[PBEsol] amorphous SiO2 surface model (OH coverage = 4.1 nm⁻²), band of the Mo-Cl stretch of Cl bonded to Mo (mixed with the Mo-O stretch of OH bonded to Mo and Si; 2 modes per cell) at the reacting site before the step O-H* + O-MoCl4* → (O)2MoCl3* + HCl (earlier: MoCl5 binds at O-H and loses Cl as HCl), 1.5 nm² cell (remark: one small patch, and a learned potential made the glass): mean length of the bonds involved in the stretch = 2.235 Å
[rev-vdW-DF2] β-Si3N4(0001) with 6.0 NH2/nm² and 6.0 NH/nm², band of the Si-N stretch of NH2 bonded to Si (3 modes per cell) at the reacting site after the step N-H* + HfBr4 → N-HfBr3* + HBr, 1.5 nm² cell (remark: the product may have lower forms): mean length of the bonds involved in the stretch = 1.739 Å
[PBEsol] amorphous InGaZnO4 surface model (OH coverage = 6.9 nm⁻²), band of the Ga-O stretch of O bonded to three Ga and Zn (mixed with the Zn-O stretch of O bonded to three Ga and Zn; one mode per cell) at the reacting site before the step O-GaMe2* + H2O → O-GaMe(OH)* + CH4 (earlier: GaMe3 binds at O-H and loses Me as CH4), 1.2 nm² cell (remark: one small patch, and a learned potential made the glass): mean length of the bonds involved in the stretch = 1.953 Å
[rev-vdW-DF2] Si(100)-(2×1):H,NH2 (one of each per dimer, NH2 at the same end of every dimer in a row), band of the symmetric Si-C stretch of CH3 bonded to Si (one mode per cell) at the reacting site after the step N-H* + SiMe3(NMe2) → N-SiMe3* + HNMe2, 1.2 nm² cell (remark: the product may have lower forms): mean length of the bonds involved in the stretch = 1.883 Å